DFT results

GaSb (gallium(III) antimonide), using the AlSb cell parameters
functional: r2SCAN+D3(BJ)
computed bandgap energy: 0.42 eV
measured: unstrained GaSb (ZnS type, F-43m): band gap 0.7 eV (298 K)

Nb2Si3C5 (R3m, No. 160)
functional: vdW-DF2
N(E) within ~0.2 eV of E_F: 0.234 states/eV per atom

ordered PbZr0.5Ti0.5O3 (Pmm2, No. 25)
functional: PW91
ΔE_f: -2.49 eV/atom

TaS2, sheet
functional: MS2
N(E) within ~0.2 eV of E_F: 0.744 states/eV per atom